DFT results

Q: What does r²SCAN on r²SCAN+rVV10 geometries give for a C atom (in CF; bonded to F, and to N and Al of the surface) of reacted CF2 (split into CF (on Al and N) and F (on Al)) on bare AlN(10-10) (coverage 1.08 per nm²) (remark: other products may be lower; less sure, as electrons probably drifted into a level that the hole pulls down)?
A: The Bader charge of C (with the core hole, counting its charge) is 0.02 e and the adsorbate's gain of Bader electrons with the core hole (which overstates the charge transfer) is 1.44.

Task: estimate the rev-vdW-DF2//r²SCAN+rVV10 result for HfCl4 adsorbed on OH-terminated amorphous SiO$_2$ (4.1 OH nm⁻²) (surface cell area 1.45 nm²) (remark: not checked against measurements; one patch of a glass that a learned potential made; the slab has a lower form).
Answer: molecular adsorption energy (negative if bound) -1.03 eV

Q: What does harmonic transition-state theory on optB88-vdW//rev-vdW-DF2 give for CH$_3$Br_ads → CH$_3$_ads + Br_ads on aluminum-terminated Al$_3$Ti(110) (remark: the same calculation in rev-vdW-DF2 missed its lab check on barriers)?
A: The log10 of the forward rate constant in s⁻¹ (200 °C) is 6.8, the log10 of the forward rate constant in s⁻¹ (300 °C) is 7.8, the log10 of the forward rate constant in s⁻¹ (400 °C) is 8.5, the log10 of the backward rate constant in s⁻¹ (300 °C, per site at unit coverages) is -5.5 and the log10 of the reaction probability per collision from the gas (300 °C) is -3.7.

Q: What does r²SCAN give for an excess Ag atom in non-crystalline Na$_2$Si$_2$O$_5$ (charge state +2, E$_F$ at midgap, averaged over the lowest-energy site of each cell) (remark: not checked against measurements; a learned potential made the glass)?
A: The solution energy (against bulk Ag) is 3.89 eV and the solution energy (against a free Ag atom) is 1.02 eV.

Task: estimate the transition-state theory on rev-vdW-DF2//r²SCAN+rVV10 result for the reaction OH* + aniline → NHPh* + H2O on OH-terminated amorphous HfO$_2$ (6.7 OH nm⁻²) (10 Pa gas pressure, 1.19 nm² cell) (remark: this method missed its lab check on sticking probabilities; one patch of a glass that a learned potential made).
Answer: Arrhenius activation energy of the reaction from the adsorbed state (250 °C) 0.88 eV, log10 of the rate constant of the reaction from the adsorbed state in s⁻¹ (250 °C) 4.7 and log10 of the reaction probability per collision (250 °C) -5.0

Q: What does B3LYP-D4/C-PCM with no outer waters give for the [Pd(C$_2$H$_3$O$_2$)(H$_2$O)$_3$]⁺ cation in water (square planar, singlet, ligand bound by 1 carboxyl O; ligand, in any protonation state: acetate)?
A: The highest harmonic wavenumber is 3779 cm-1.

Task: estimate the r²SCAN result for N_O in amorphous In-Ga-Zn-O (In:Ga:Zn = 3:2:1) (site: O, original bonds: O–Ga 1.86 Å, O–Ga 1.95 Å, O–In 2.15 Å) (remark: a learned potential made the glass; not checked against measurements, and a related check on crystals missed; one site in one model).
Answer: transition level above valence band (+1/-1) 0.98 eV

Q: What does r²SCAN on r²SCAN+rVV10 geometries give for the reaction Si-C + H2 → Si-H + H-C of one molecule with one Si-C bond in a-SiCN:H with 39 at.% H (modeled as Si$_{36}$N$_{22}$C$_{28}$H$_{54}$) (one site picked for a low-lying TS, d(Si–C) = 1.92 Å, attacked Si bound to 2 N + 2 C, leaving C to 1 H + 3 Si, ∠Si–C–X = 93°, 102°, 146°) (remark: barely checked against measurements; the glass is a bond-switching model; other bonds change too; probably about 0.2 eV too low, to judge by coupled cluster on molecules)?
A: The transition-state energy (relative to the free gas and the empty glass) is 1.84 eV and the activation barrier (from the molecule's lowest state beside the bond) is 1.87 eV.

Task: estimate the HSE06 result for a Rh$_\text{Y}$ center in cubic Y$_2$O$_3$ (site 8a, first coordination shell 6 × O, average site–O distance 2.28 Å) (remark: this charge state isn't settled).
Answer: distance from the Rh atom to its nearest neighbour, O (charge +4) 1.94 Å, displacement of the Rh atom from the lattice site (charge +4) 0.00 Å, distance from the Rh atom to its nearest neighbour, O (charge +3) 1.93 Å, displacement of the Rh atom from the lattice site (charge +3) 0.00 Å, distance from the Rh atom to its nearest neighbour, O (charge +2) 1.99 Å and displacement of the Rh atom from the lattice site (charge +2) 0.00 Å

Task: estimate the r²SCAN+rVV10 with HSE06 band edges result for a Ga$_\text{Ge}$ center in orthorhombic GeSe (remark: a charge may not be stable; this method missed its lab check).
Answer: transition level above valence band (+1/0) 0.31 eV, transition level below conduction band (+1/0) 1.05 eV, transition level above valence band (0/-1) 0.45 eV and transition level below conduction band (0/-1) 0.91 eV

Task: estimate the ωB97M-V//ωB97X-D3(BJ) result for gaseous Si(vinyl)3 (name: trivinylsilicon).
Answer: Si 3p share of the orbital emptied by vertical ionization 56 %, C 2p share of the orbital emptied by vertical ionization 34 %, Si 3s share of the orbital emptied by vertical ionization 7 % and root-mean-square radius of the orbital emptied by vertical ionization 2.2 Å

Q: What does HSE06-D3(BJ)//r²SCAN+rVV10 give for the reaction H2O(g) → OH* + H* (dissociative adsorption) at the two atoms of one dimer (bare As and bare As) on bare (001) face of GaAs with the β-type centered (4×4) reconstruction (dimer located midway along its block, lateral cell area 1.28 nm²) (remark: r2SCAN+rVV10 missed its lab check on barriers)?
A: The activation barrier (from the adsorbed state) is 2.29 eV, the transition-state energy (relative to the separated reactants) is 2.01 eV and the reverse barrier is 0.65 eV.

Q: What does r²SCAN give for the substitutional Al-Ru pair (both on Cu sites) in Cu (Fm-3m) (separated by 3.55 Å, their lattice sites by 3.57 Å, 4 host atoms adjacent to both, 108-site supercell)?
A: The shortest Ru-Cu distance is 2.56 Å and the displacement of Ru off the lattice site is 0.01 Å.

Q: What does CCSD(T)//ωB97X-D3(BJ) give for the gas-phase ligand exchange SiHCl3 + SiH(CH3)3 → SiH2Cl2 + SiCl(CH3)3 (remark: not checked against measurements)?
A: The activation enthalpy at 298 K (from separated reactants, singlet path) is 166.7 kJ/mol.

Q: What does PBEsol on rescaled r²SCAN geometries give for a free-standing [111] nanowire (d = 0.43 nm) of Rh (Fm-3m) (7-atom repeat unit, axial transport at 300 K) (remark: not checked against measurements; functionals differ widely on its moments; a lower magnetic state may have been missed)?
A: The ballistic conductance is 1.09 G₀, the ballistic conductance per cross-sectional area is 0.585 ×10¹⁵ S/m², the ratio to the bulk's ballistic conductance per area is 0.263, the ratio to the bulk's conductivity (at the same constant relaxation time) is 0.122 and the share of the ballistic conductance in the majority spin channel is 5.0 %.

Task: estimate the HSE06 on r²SCAN geometries result for an O atom (bonded to 2 Ga and 1 Zn; 3.26 Å from the defect) at an O vacancy holding one H (charge +1; as H on metal; the missing O was bonded to 3 Ga; nearest metals Ga at 1.8 Å, Ga at 2.0 Å, Ga at 2.3 Å, Zn at 3.2 Å and Ga at 3.3 Å) in amorphous Ga-Zn oxide (Ga:Zn = 2:1) (remark: such values missed their lab check; a learned potential made the glass).
Answer: quadrupole coupling C_Q of ¹⁷O 6.33 MHz